Simulation summary

Formula  System  Theory  Remark  W 4f7/2 binding energy (referenced to the Fermi level, calibrated to one measured line) [eV]  EB(W 4f7/2) − EB(substrate W 4f7/2) [eV]  W 4f7/2 BE shift from the substrate line (initial-state part only) [eV]  Screening component of the substrate-referenced tungsten 4f7/2 binding-energy shift [eV]
W(110) (clean surface)  surface W atom (bonded to 10 W, and to O and C of the adsorbate; level with the adsorbate-free surface's top heavy atom; one of 2 alike) beside intact adsorbed CoCp(CO)2, at a coverage of 0.88/nm²  r2SCAN ΔSCF on r2SCAN+rVV10 geometries  its lab check passed, but had no case like this; at best metastable, as a reacted form is lower  31.47  0.08  0.19  -0.11